* ordered AlSb0.75As0.25 (space group No. 215), Se replacing As (SeAs), alloy with ordered site occupancies: r²SCAN+rVV10 with HSE06 band edges (remark: a further charge may be stable; this method missed its lab check) highest stable charge 1 e, lowest stable charge 0.00 e